Q: What does HSE06 ΔSCF on r2SCAN geometries give for an O atom (of a hydroxyl; neighbours In at 2.21 Å (which has 6 O), In at 2.28 Å (6 O); H at 0.967 Å; 0.97 Å from the defect) at an O vacancy holding two H (charge +2; as one H on metal and a hydroxyl; the missing O was bonded to 2 In and 2 Zn; nearest metals In at 2.0 Å, Zn at 2.1 Å, In at 2.7 Å, Zn at 3.3 Å and Zn at 3.4 Å) in amorphous In-Zn-O with In:Zn = 2:1 (remark: a learned potential made the glass; without the cell's charged background, about 0.2 eV higher per unit of positive charge)?
A: The O 1s XPS binding energy shift vs. the mean over O atoms in the defect-free film is 1.44 eV.

Task: estimate the HSE06 ΔSCF on r2SCAN+rVV10 geometries result for an O atom (bonded to H and C, and to Al of the surface) of intact adsorbed tBuOH on amorphous Al2O3 with 7.2 OH per nm² (coverage 0.90 per nm²) (remark: not checked against measurements; one small patch, and a learned potential made the glass; the surface is metastable, as it has a lower form).
Answer: core-level O 1s binding-energy shift (relative to O bonded to H and C in gaseous tBuOH) 1.02 eV

Task: estimate the HSE06 ΔSCF on r2SCAN geometries result for an O atom (neighbours Zn at 1.96 Å (which has 4 O), In at 2.18 Å (6 O), In at 2.26 Å (6 O), In at 2.38 Å (6 O); 3.27 Å from the defect) at an O vacancy (charge 0; the missing O was bonded to 1 In and 3 Zn; nearest metals Zn at 1.8 Å, Zn at 1.8 Å, Zn at 1.8 Å, In at 2.2 Å and Zn at 3.1 Å) in amorphous In-Zn-O with In:Zn = 1:3 (remark: not checked against measurements; a learned potential made the glass; includes a lasting rearrangement of the glass).
Answer: O 1s XPS binding energy shift vs. the mean over O atoms in the defect-free film -0.55 eV

Q: What does r2SCAN ΔSCF give for interstitial Zn in InGaZnO4 [P2/m] (Ga and Zn ordered in rows, charge +2, on the In site with 6 O at 2.17 to 2.23 Å, atom: O with 2 Zn at 1.94 to 2.13 Å and 2 In at 2.19 Å, 1.9 Å from the defect) (remark: such values missed their lab check; metastable, as the same atoms form a lower defect)?
A: The ΔE$_B$(O 1s) relative to the same site in the perfect lattice is 0.87 eV, the O 1s core-level binding energy shift relative to the average over O sites in the perfect crystal is 0.63 eV, the initial-state contribution to the O 1s core-level shift relative to the same site in the perfect crystal is 1.04 eV and the final-state contribution to the O 1s core-level shift relative to the same site in the perfect crystal is -0.17 eV.

Task: estimate the PBEsol ΔSCF on r2SCAN geometries result for As substituting for O in monoclinic zirconium dioxide [P2$_1$/c] (charge +1, on the O site with 3 Zr at 2.05 to 2.16 Å, atom: O with 1 As at 1.97 Å and 3 Zr at 2.13 to 2.35 Å, 2.0 Å from the defect) (remark: such values missed their lab check).
Answer: ΔE$_B$(O 1s) relative to the same site in the perfect lattice 0.98 eV and O 1s core-level binding energy shift relative to the average over O sites in the perfect crystal 0.75 eV

Q: What does LAK ΔSCF on r2SCAN geometries give for an O atom (neighbours Ga at 1.91 Å (which has 5 O), Zn at 2.08 Å (4 O), Zn at 2.09 Å (4 O), In at 2.21 Å (6 O); 2.25 Å from the defect) at an O vacancy (charge +2; the missing O was bonded to 1 In, 1 Ga and 2 Zn; nearest metals Zn at 1.7 Å, In at 2.3 Å, Ga at 2.5 Å, Zn at 3.1 Å and Zn at 3.3 Å) in a-In–Ga–Zn–O with cation ratio In:Ga:Zn = 1:1:2 (remark: not checked against measurements; a learned potential made the glass; includes a lasting rearrangement of the glass; without the cell's charged background, about 0.2 eV higher per unit of positive charge)?
A: The O 1s XPS binding energy shift vs. the mean over O atoms in the defect-free film is 0.24 eV.

Task: estimate the HSE06 ΔSCF result for an O atom (bonded to 1 C at 1.47 Å and 1 Si at 1.65 Å with an angle of 117°; 0.6 Å into the amorphous SiO2 from the interface) in a stack of SiO$_2$ film on (11-20)-oriented 4H-SiC (remark: atoms' shifts narrowly missed their lab check; one small model of the interface).
Answer: O 1s XPS peak shift towards higher binding energy from the average position inside the amorphous SiO$_2$ -0.80 eV

Q: What does r2SCAN ΔSCF give for an O atom (of a hydroxyl; neighbours In at 2.27 Å (which has 6 O), In at 2.28 Å (6 O), In at 2.62 Å (6 O); H at 0.972 Å; 0.97 Å from the defect) at interstitial H (charge +1; as a hydroxyl; nearest metals In at 2.6 Å, In at 2.6 Å, In at 3.0 Å, Ga at 3.2 Å and In at 3.8 Å) in a-In–Ga–Zn–O with cation ratio In:Ga:Zn = 3:1:1 (remark: a learned potential made the glass; without the cell's charged background, about 0.2 eV higher per unit of positive charge)?
A: The O 1s XPS binding energy shift vs. the mean over O atoms in the defect-free film is 1.74 eV.

Q: What does LAK ΔSCF on r2SCAN geometries give for an O atom (neighbours Zn at 1.92 Å (which has 4 O), Zn at 1.97 Å (4 O), Zn at 2.06 Å (5 O), In at 2.14 Å (5 O)) in a-In–Ga–Zn–O with cation ratio In:Ga:Zn = 3:1:2 (non-defective cell, melt-quench realization 3) (remark: not checked against measurements; a learned potential made the glass)?
A: The O 1s XPS binding energy shift vs. the mean over O atoms in the defect-free film is -0.41 eV.

Q: What does PBEsol ΔSCF on r2SCAN geometries give for Mg substituting for Ti in tetragonal STO (charge -2, atom: O with 1 Ti at 1.84 Å, 1 Mg at 2.03 Å and 4 Sr at 2.60 to 2.87 Å, 2.0 Å from the defect) (remark: such values missed their lab check)?
A: The ΔE$_B$(O 1s) relative to the same site in the perfect lattice is -0.16 eV and the O 1s core-level binding energy shift relative to the average over O sites in the perfect crystal is -0.16 eV.

Task: estimate the PBEsol ΔSCF on r2SCAN+rVV10 geometries result for an O atom (bonded to C and Ti; one of 2 alike) of intact adsorbed Ti(OMe)4 on p(2×2) asymmetric-dimer reconstruction of clean Si(100) (adsorbate coverage of 0.85 per nm²) (remark: not checked against measurements; less sure, as electrons probably drifted into a level that the hole pulls down).
Answer: core-level O 1s binding-energy shift (relative to O bonded to C and Ti in gaseous Ti(OMe)4) -0.17 eV

Task: estimate the HSE06 ΔSCF result for an O atom (bonded to 2 Si at 1.62 to 1.64 Å with an angle of 140°; 3.3 Å from the defect's centre; 0.6 Å into the amorphous SiO2 from the Si/SiO2 interface at the channel's lower face) at a Si dangling bond (backed by three Si, a centre of the Pb family) (charge +1; 1.2 Å into the Si from the Si/SiO2 interface at the channel's lower face) in a stack of HfO$_2$/SiO$_2$ bilayer on (110) silicon (remark: atoms' shifts narrowly missed their lab check; one small model of the interface).
Answer: O 1s core-electron binding energy (CEBE) minus its mean inside the amorphous SiO$_2$ on the channel's top face without the defect -0.37 eV

Task: estimate the PBEsol ΔSCF on HSE06 geometries result for an O atom (bonded to 2 Si at 1.62 to 1.63 Å with an angle of 154°; 0.8 Å into the Si from the interface) in a stack of SiO$_2$ film on the Si(110) substrate in model 2 (remark: atoms' shifts narrowly missed their lab check; one small model of the interface; includes this model's interface dipole).
Answer: O 1s XPS peak shift towards higher binding energy from the average position inside the amorphous SiO$_2$ -1.13 eV, initial-state component of the oxygen 1s chemical shift from the mean peak position inside the amorphous SiO$_2$ 0.07 eV and screening contribution to the O 1s binding energy shift relative to the average in the amorphous SiO$_2$ interior -1.20 eV

Task: estimate the LAK ΔSCF on r2SCAN geometries result for an O atom (neighbours Ga at 1.95 Å (which has 5 O), Ga at 2.05 Å (5 O), In at 2.19 Å (5 O), In at 2.29 Å (6 O)) in a-In–Ga–Zn–O with cation ratio In:Ga:Zn = 2:2:1 (non-defective cell, melt-quench realization 7) (remark: not checked against measurements; a learned potential made the glass).
Answer: O 1s XPS binding energy shift vs. the mean over O atoms in the defect-free film -0.14 eV

Task: estimate the PBEsol ΔSCF on r2SCAN+rVV10 geometries result for an O atom (bonded to Mo, and to Ta of the surface; one of 2 alike) of intact adsorbed MoO2Cl2 on distorted form of the adsorbate-free c-TaN(100) surface (adsorbate coverage of 0.65 per nm²) (remark: not checked against measurements; the thin slab distorts; the surface is metastable, as it has a lower form; the slab is probably too thin, so it may be 0.4 eV off).
Answer: ΔBE(O 1s) vs. O bonded to Mo in MoO$_2$Cl$_2$(g) (adsorbate-free surface work function Φ added) -4.69 eV

Q: What does PBEsol ΔSCF on HSE06 geometries give for an O atom (bonded to 3 Al at 1.79 to 1.87 Å; 2.1 Å from the defect's centre; 2.0 Å into the amorphous Al2O3 from the interface) at an O vacancy with added 2 H (charge +2; 1.2 Å into the amorphous Al2O3 from the interface) in a stack of amorphous Al2O3 on amorphous InGaZn4O7 (remark: atoms' shifts narrowly missed their lab check; one small model of the interface; includes a wider rearrangement of the stack)?
A: The O 1s binding energy shift with respect to the same atom without the defect is 1.35 eV, the O 1s ΔBE, initial-state part (with defect minus without, same atom) is 1.40 eV and the final-state relaxation contribution to the O 1s BE shift vs. the same atom with no defect is -0.05 eV.

Q: What does HSE06 ΔSCF on r2SCAN+rVV10 geometries give for an O atom (in Cl3H3HfO4Ta; bonded to Ta and Hf; accepting an H bond from O) of the adsorbed product of the step Ta-O-H* + HfCl4 → Ta-O-HfCl3* + HCl (earlier: TaCl5 binds at O-H and loses Cl as HCl, then H2O replaces the grafted group's Cl with OH, releasing HCl (four times)) on α-cristobalite SiO$_2$(101) slab with single (Q3) silanols at a coverage of 4.9 nm⁻² (adsorbate coverage of 0.61 per nm²) (remark: not checked against measurements; the product may have lower forms)?
A: The O 1s binding energy shift relative to O bonded to 2 H in gas-phase H$_2$O is -3.45 eV.

Q: What does HSE06 ΔSCF on r2SCAN geometries give for an O atom (neighbours Ga at 1.80 Å (which has 4 O), Zn at 1.97 Å (4 O), In at 2.30 Å (6 O); 2.45 Å from the defect) at interstitial H (charge -1; as H on metal; nearest metals In at 1.8 Å, Ga at 2.4 Å, Zn at 2.6 Å, Zn at 2.7 Å and Ga at 3.3 Å) in amorphous In-Ga-Zn oxide (In:Ga:Zn = 1:1:4) (remark: not checked against measurements; a learned potential made the glass; usually not the lowest form at this charge; without the cell's charged background, about 0.2 eV higher per unit of positive charge)?
A: The O 1s XPS binding energy shift vs. the mean over O atoms in the defect-free film is -0.31 eV.

Task: estimate the PBEsol ΔSCF on r2SCAN geometries result for an O interstitial neighboring Sn substituting for Ga in monoclinic gallium(III) oxide (charge -1, on the O site with 3 Ga at 1.84 to 1.94 Å and the Ga site with 6 O at 1.94 to 2.07 Å, atom: O with 2 Ga at 1.95 to 2.00 Å, 1 Sn at 2.07 Å and 3 O at 2.36 to 2.54 Å, part of the defect) (remark: such values missed their lab check).
Answer: O 1s core-level binding energy shift relative to the average over O sites in the perfect crystal -1.64 eV

Task: estimate the HSE06 ΔSCF on r2SCAN geometries result for vanadium substituting for Ti in anatase (titanium dioxide) (charge +1, atom: O with 1 V at 1.79 Å and 2 Ti at 2.04 to 2.09 Å, 1.8 Å from the defect) (remark: such values missed their lab check).
Answer: O 1s binding energy shift with respect to the pristine bulk 0.28 eV

Q: What does HSE06 ΔSCF on r2SCAN+rVV10 geometries give for an O atom (in HO2; bonded to O, and to 2 Hf of the surface) of reacted H2O2 (split into HO2 (on Hf) and H (on O)) on clean (-111) face of HfO$_2$ in the monoclinic phase (adsorbate coverage of 0.76 per nm²) (remark: not checked against measurements; other products may be lower; less sure, as electrons probably drifted into a level that the hole pulls down)?
A: The O 1s core-level shift (CLS) referenced to the O with H and O as bonded neighbors in isolated gas-phase H$_2$O$_2$ is -3.39 eV.

Task: estimate the HSE06 ΔSCF result for an O atom (bonded to 1 Si at 1.61 Å, 1 Zr at 2.07 Å and 1 Hf at 2.46 Å; 0.5 Å from the defect's centre; 0.1 Å into the orthorhombic Hf0.5Zr0.5O2 from the interface) at an O vacancy (charge +2; 0.3 Å into the orthorhombic Hf0.5Zr0.5O2 from the interface) in a stack of orthorhombic Hf0.5Zr0.5O2(100) on amorphous SiO2 (remark: atoms' shifts narrowly missed their lab check; one small model of the interface; the alloy is an ordered stand-in; includes a wider rearrangement of the stack; atoms move off their sites; the defect has rebonded away from its first site; not converged with the cell's size).
Answer: core-level O 1s binding-energy shift (relative to the mean line inside the orthorhombic Hf0.5Zr0.5O2 without the defect) 1.66 eV

Q: What does r2SCAN ΔSCF on HSE06 geometries give for an O atom (bonded to 3 Hf at 2.06 to 2.16 Å; 3.5 Å from the defect's centre; 3.1 Å into the monoclinic HfO2 from the interface) at an O vacancy with added 2 H (charge +2; 0.9 Å into the monoclinic HfO2 from the interface) in a stack of m-HfO$_2$(001) on a-SiO$_2$ (remark: atoms' shifts narrowly missed their lab check; one small model of the interface)?
A: The O 1s BE shift vs. the mean BE inside defect-free m-HfO$_2$ is 0.68 eV.

Task: estimate the HSE06 ΔSCF result for an O atom (bonded to 2 Si at 1.64 Å with an angle of 149°; 2.5 Å from the defect's centre; 2.9 Å into the amorphous SiO2 from the interface) at an O vacancy (charge 0; 0.9 Å into the amorphous SiO2 from the interface) in a stack of SiO$_2$/Si$_{0.75}$Ge$_{0.25}$(110) strained to Si (remark: atoms' shifts narrowly missed their lab check; one small model of the interface).
Answer: O 1s binding energy shift with respect to the same atom without the defect -0.25 eV